Calculated properties

Calculations on an inhibitor layer of imidazole (bound by imidazole → C3H3N2* + H*, opening a bond of the surface) on amorphous Si₃N₄ with surface densities of 4.3 NH₂ and 4.3 NH per nm² (A = 1.16 nm² per cell) with HSE06-D3(BJ)//r2SCAN+rVV10 (remark: r2SCAN+rVV10 missed its lab check on layers' densities and losses; one more molecule would fit; one patch of a glass that a learned potential made; sensitive to the site; the slab has a lower form; this layer may not form) yield a saturation coverage (until sites run out or further molecules gain over 0.7 eV less than the first) of 1.7 molecules per nm².
With r2SCAN+rVV10, we obtain for an inhibitor layer of (dimethylamino)trimethylsilane (bound by SiMe3(NMe2) → SiC3H9* + C2H6N*) on clean (001) surface of C54-TiSi₂ (A = 1.57 nm² per cell) (remark: this method missed its lab check on layers' densities and losses; the slab has a lower form) a saturation coverage (until sites run out or further molecules gain over 0.5 eV less than the first) of 1.3 molecules per nm².
Calculations on an inhibitor layer of butanethiol (bound by BuSH + NH2* → C4H9S* + NH3) on aminated monoclinic HfO2(001), with 3.8 bridging NH2 and 3.8 bridging OH per nm² (1.06 nm² cell) with ωB97M-V//r2SCAN+rVV10 (remark: r2SCAN+rVV10 missed its lab check on layers' densities and losses; the slab has a lower form) yield a saturation coverage (until sites run out or further molecules gain over 0.5 eV less than the first) of 3.8 molecules per nm².
Calculations on an inhibitor layer of trimethoxy(propyl)silane (bound by Si(nPr)(OMe)3 → SiC5H13O2* + CH2O* + ½ H2) on pristine W(110) (A = 1.48 nm² per cell) with optB88-vdW//r2SCAN+rVV10 (remark: r2SCAN+rVV10 missed its lab check on layers' densities and losses; its electronic state is in doubt) yield a saturation coverage (until sites run out or further molecules gain over 1.8 eV less than the first) of 2.0 molecules per nm².
Calculations on an inhibitor layer of (3-aminopropyl)triethoxysilane (bound by APTES → SiC9H22NO3* + ½ H2) on pristine Ru(0001) (A = 1.57 nm² per cell) with RPBE//r2SCAN+rVV10 (remark: r2SCAN+rVV10 missed its lab check on layers' densities and losses) yield a saturation coverage (until sites run out or further molecules gain over 2.0 eV less than the first) of 1.3 molecules per nm².
With r2SCAN+rVV10, we obtain for an inhibitor layer of acetylacetone (enol) (bound by Hacac → C5H7O2* + H*, opening a bond of the surface) on amorphous SiO2 with 4.1 OH per nm² (1.45 nm² cell) (remark: this method missed its lab check on layers' densities and losses; one more molecule would fit; one patch of a glass that a learned potential made; the slab has a lower form; this layer may not form) a saturation coverage (until sites run out or further molecules gain over 0.7 eV less than the first) of 0.7 molecules per nm².
With optB88-vdW//r2SCAN+rVV10, we obtain for an inhibitor layer of bis(dimethylamino)dimethylsilane (bound by SiMe2(NMe2)2 + H* → SiC4H12N* + C2H7N) on TiN(111) with a full monolayer of O at the next-layer N lattice sites and 1/3 ML H bonded to O (A = 1.62 nm² per cell) (remark: r2SCAN+rVV10 missed its lab check on layers' densities and losses; sensitive to the site; some protons have moved; this layer may not form) a saturation coverage (until sites run out or further molecules gain over 1.3 eV less than the first) of 1.8 molecules per nm².
Calculations on an inhibitor layer of aniline (bound by aniline → C6H6N* + H*) on bare RuO2(110) (1.18 nm² cell) with rev-vdW-DF2//r2SCAN+rVV10 (remark: r2SCAN+rVV10 missed its lab check on layers' densities and losses; another form of the layer is likelier; its electronic state is in doubt) yield a saturation coverage (until sites run out or further molecules gain over 0.6 eV less than the first) of 1.7 molecules per nm².
Calculations on an inhibitor layer of 1-hexyne (bound by BuCCH + H* → C6H11*) on a-Al₂O₃ (7.2 OH/nm²) (A = 1.11 nm² per cell) with HSE06-D3(BJ)//r2SCAN+rVV10 (remark: r2SCAN+rVV10 missed its lab check on layers' densities and losses; one patch of a glass that a learned potential made; sensitive to the site; the slab has a lower form; this layer may not form) yield a saturation coverage (until sites run out or further molecules gain over 0.6 eV less than the first) of 3.6 molecules per nm².
With rev-vdW-DF2//r2SCAN+rVV10, we obtain for an inhibitor layer of acetic acid (bound by AcOH → C2H3O* + O* + ½ H2) on pristine Mo(110) (A = 1.54 nm² per cell) (remark: r2SCAN+rVV10 missed its lab check on layers' densities and losses; the first product reacted further) a saturation coverage (until sites run out or further molecules gain over 1.7 eV less than the first) of 3.9 molecules per nm².
With optB88-vdW//r2SCAN+rVV10, we obtain for an inhibitor layer of 3-hexyne (bound by hexyne + H* → C6H11*) on a-Ta₂O₅ (4.7 OH/nm²) (A = 1.27 nm² per cell) (remark: r2SCAN+rVV10 missed its lab check on layers' densities and losses; one patch of a glass that a learned potential made; the slab has a lower form; this layer may not form) a saturation coverage (until sites run out or further molecules gain over 0.6 eV less than the first) of 3.1 molecules per nm².
Calculations on an inhibitor layer of phenylphosphonic acid (bound by PhPO3H2 → PC6H6O3* + ½ H2) on pristine Cu(111) (A = 1.48 nm² per cell) with rev-vdW-DF2//r2SCAN+rVV10 (remark: r2SCAN+rVV10 missed its lab check on layers' densities and losses) yield a saturation coverage (until sites run out or further molecules gain over 1.2 eV less than the first) of 4.7 molecules per nm².
Calculations on an inhibitor layer of pyridine (bound by pyridine → pyridine*) on hydroxylated m-ZrO₂(-111) with 4.5 × 10¹⁴ bridging OH/cm² (A = 1.33 nm² per cell) with r2SCAN+rVV10 (remark: this method missed its lab check on layers' densities and losses; this layer may not form) yield a saturation coverage (until sites run out or further molecules gain over 0.5 eV less than the first) of 3.8 molecules per nm².
Calculations on an inhibitor layer of (dimethylamino)trimethylsilane (bound by SiMe3(NMe2) + H* → SiC3H9* + C2H7N) on wurtzite CoO(0001) with 5.7 bridging OH per nm² (a model of cobalt's native oxide) (1.40 nm² cell) with rev-vdW-DF2//r2SCAN+rVV10 (remark: r2SCAN+rVV10 missed its lab check on layers' densities and losses; this layer may not form; this method nearly closes the oxide's gap) yield a saturation coverage (until sites run out or further molecules gain over 0.5 eV less than the first) of 2.8 molecules per nm².
With rev-vdW-DF2//r2SCAN+rVV10, we obtain for an inhibitor layer of butylphosphonic acid (bound by BuPO3H2 → PC4H10O3* + ½ H2) on pristine Pt(111) (A = 1.67 nm² per cell) (remark: r2SCAN+rVV10 missed its lab check on layers' densities and losses; the full layer is bonded otherwise than a lone molecule) a saturation coverage (until sites run out or further molecules gain over 0.6 eV less than the first) of 4.8 molecules per nm².
Calculations on an inhibitor layer of butylphosphonic acid (bound by BuPO3H2 → PC4H10O3* + ½ H2) on pristine Co(0001) (A = 1.47 nm² per cell) with r2SCAN+rVV10 (remark: this method missed its lab check on layers' densities and losses) yield a saturation coverage (until sites run out or further molecules gain over 1.4 eV less than the first) of 5.4 molecules per nm².